Calculated properties

According to binary-encounter-Bethe (BEB) theory on G0W0 levels//ωB97X-D3(BJ), gaseous BF(OH)2 (name: fluorodihydroxyborane) (remark: not checked against measurements) has a total electron-impact ionization cross section Q_ion(200 eV) of 5.67 Å², a total electron-impact ionization cross section Q_ion(500 eV) of 3.64 Å² and a total electron-impact ionization cross section Q_ion(1000 eV) of 2.29 Å².